Simulation summary

| formula | space group | theory | elastic shear modulus [GPa] | elastic modulus [GPa] |
|---|---|---|---|---|
| lithium copper gallium sulfide (Li<sub>3</sub>CuGa<sub>4</sub>S<sub>8</sub>) | P-4, #81 | r²SCAN | 28 | 72 |
| Ga1 Ge1 Na1 O4 | I-4, #82 | r²SCAN | 25 | 65 |
| lanthanum neodymium germanide (La<sub>3</sub>Nd<sub>2</sub>Ge<sub>3</sub>) | P6<sub>3</sub>/mcm, #193 | r²SCAN | 27 | 70 |
| B2 O4 V1 | C2/c, #15 | r2SCAN+U | 132 | 325 |
| indium aluminum nitride (InAl<sub>2</sub>N<sub>3</sub>) | Cmc2<sub>1</sub>, #36 | r²SCAN | 104 | 262 |
| Li<sub>2</sub>Ir intermetallic | P6<sub>3</sub>/mmc, #194 | r²SCAN | 25 | 69 |
| magnesium bismuth nitride (Mg<sub>3</sub>BiN) | P6<sub>3</sub>/mmc, #194 | r²SCAN | 53 | 129 |
| zinc tin tantalum oxide (Zn<sub>2</sub>Sn<sub>3</sub>Ta<sub>2</sub>O<sub>13</sub>) | P-1, #2 | r²SCAN | 65 | 171 |